DFT results

When the band of the bend of OH bonded to Si (mixed with the Si-O stretch of OH bonded to Si; motion of the slab's own bonds; 2 modes per cell) at the reacting site before the step O-H* + HfI4 → O-HfI3* + HI on low-cristobalite SiO2(101) (single-silanol coverage: 4.9 nm⁻²) (1.6 nm² supercell) is calculated with r2SCAN+rVV10 (remark: such values missed their lab check in r2SCAN+rVV10), the intensity-weighted mean harmonic frequency is 984 cm^-1. We ran PBEsol at r2SCAN's lattice on the complex formed by a nitrogen atom occupying a phosphorus lattice site and a phosphorus vacancy in indium phosphide (charge -1, C1 symmetry, local vibrational mode: the highest of 3) and found that its vibrational wavenumber in the harmonic approximation using a cell with 64 sites and a single k point is 461 cm^-1. We ran rev-vdW-DF2 on the band of the twist of SiH2 bonded to two O (one mode per cell) at the reacting site after the step O-SiH3* + H2O → O-SiH2(OH)* + H2 (earlier: SiH3(NiPr2) binds at O-H and loses NiPr2 as HNiPr2) on a-InGaZnO4 (6.9 OH/nm²) (1.2 nm² supercell) (remark: such values missed their lab check in r2SCAN+rVV10; one small patch, and a learned potential made the glass; the product may have lower forms) and found that its harmonic frequency is 724 cm^-1. When the complex formed by a chlorine atom occupying a sulfur lattice site and a hydrogen interstitial defect in 2H-tungsten disulfide (2H polytype, at the measured lattice, charge -1, Cs symmetry, local vibrational mode: the 3rd highest of 5) is calculated with HSE06, the harmonic vibrational frequency is 880 cm^-1. When the band of the antisymmetric N-C stretch of CH3 bonded to N (3 modes per cell) at the reacting site after the step O-H* + Hf(NMe2)4 → O-Hf(NMe2)3* + HNMe2 on Ge(100)-(2×1), with one OH and one H on each dimer, and every OH on the same side of the row (1.3 nm² cell) is calculated with r2SCAN+rVV10 (remark: the product may have lower forms), the intensity-weighted mean harmonic frequency is 1174 cm^-1. We ran RPBE at r2SCAN's lattice on Al on Si's site next to a vacancy of C in 4H-SiC (P63mc) (4H polytype, charge -2, Cs symmetry, local vibrational mode: the 3rd highest of 3, mostly of atoms other than the defect's Al, in a phonon gap) (remark: its lab check passed, but had no case like this) and found that its harmonic vibrational frequency is 660 cm^-1. We ran rev-vdW-DF2 on the band of the antisymmetric N-H stretch of weakly hydrogen-bonded NH2 bonded to Si (one mode per cell) at the reacting site after the step Ru(chd)(CO)3 → Ru(chd)(CO)2* + CO (chd = 1,3-cyclohexadiene) on β-Si3N4(0001) with 6.0 NH2 and 6.0 NH per nm² (1.5 nm² cell) (remark: such values missed their lab check in r2SCAN+rVV10; the product may have lower forms) and found that its harmonic frequency is 3513 cm^-1. We ran rev-vdW-DF2 on the band of the rock of CH3 bonded to Si (the highest in wavenumber of 3 such; 3 modes per cell) at the reacting site after the step SiMe3(NMe2) → SiMe3* + NMe2* on Ru(0001)-(2×2)-O (hcp hollow, 1/4 ML) (1.0 nm² supercell) (remark: such values missed their lab check in r2SCAN+rVV10; the product may have lower forms) and found that its intensity-weighted mean harmonic frequency is 834 cm^-1. When the band of the C-O stretch of CO bonded to three Rh (one mode per cell) at the reacting site after the step CoCp(CO)2 → Co(C5H5)(CO)* + CO* on bare Rh(111) surface (1.0 nm² supercell) is calculated with r2SCAN+rVV10 (remark: such values missed their lab check in r2SCAN+rVV10; the product may have lower forms), the harmonic frequency is 1744 cm^-1 and the harmonic freq. (deuterated, H → D) is 1744 cm^-1. When the band of the bend of SiH bonded to three Si (4 modes per cell) beside the reacting site before the step PH3(g) → PH2* + H* (at two bonded surface atoms (bare Ge and bare Ge)) on otherwise H-covered Si(110) (1.3 nm² cell) is calculated with rev-vdW-DF2, the intensity-weighted mean harmonic frequency is 603 cm^-1. We ran HSE06 at r2SCAN's lattice on Zr on Al's site next to interstitial N in wurtzite AlN (P63mc) (charge -2, Cs symmetry, local vibrational mode: the 2nd highest of 3, mostly of atoms other than the defect's N) and found that its vibrational wavenumber in the harmonic approximation using a cell with 72 sites and a single k point is 1022 cm^-1. When the complex formed by a titanium atom occupying a molybdenum lattice site and a hydrogen interstitial defect in 2H-molybdenum disulfide (P63/mmc) (2H polytype, at the measured lattice, charge -1, Cs symmetry, local vibrational mode: the 3rd highest of 3, a bend or wag of H across its bond to S) is calculated with HSE06 (remark: the structure may be metastable in r2SCAN), the harmonic vibrational frequency is 566 cm^-1. When the complex formed by a lithium atom occupying a gallium lattice site and a manganese atom occupying a gallium lattice site in gallium nitride (charge -1, Cs symmetry, local vibrational mode: the 2nd highest of 7, in a phonon gap) is calculated with r²SCAN (remark: its lab check passed, but had no case like this), the harmonic vibrational frequency is 523 cm^-1. We ran rev-vdW-DF2 on the band of the bend of OH bonded to two Al (the 2nd highest in wavenumber of 4 such; 2 modes per cell) at the reacting site after the step O-H* + Si(nPr)Cl3 → O-Si(nPr)Cl2* + HCl on hydroxylated α-Al2O3(0001), with 15.3 bridging OH per nm² (1.4 nm² cell) (remark: such values missed their lab check in r2SCAN+rVV10; the product may have lower forms; less sure, as it couples to atoms that were held) and found that its intensity-weighted mean harmonic frequency is 860 cm^-1. When the complex formed by a nitrogen atom occupying an oxygen lattice site and a strontium atom occupying a hafnium lattice site in ordered Hf0.5Zr0.5O2 (Pc) (polar orthorhombic phase, Hf and Zr in alternate (001) planes, charge +1, at a 3-fold site of O, C1 symmetry, local vibrational mode: the only one) is calculated with HSE06 at r2SCAN's lattice (remark: its lab check passed, but had no case like this), the harmonic vibrational frequency is 972 cm^-1. We ran rev-vdW-DF2 on the band of the S-H stretch of hydrogen-bonded SH2 bonded to Zn (one mode per cell) at the reacting site after the step S-H* + HfCl4 → S-HfCl3* + HCl on zinc-blende ZnS(110) with 1 ML of H2S (one per surface Zn), one-third dissociated into SH and H (1.2 nm² supercell) (remark: the product may have lower forms) and found that its harmonic frequency is 2096 cm^-1.